Calculated properties

Compound	Case	Theory	Remark	Shortest Si–O bond length, q = +4 [Å]	off-centre displacement of the Si atom at charge +4 [Å]
baddeleyite-type HfO2	silicon on the hafnium site	DFT-r2SCAN	this charge state isn't settled	1.69	0.57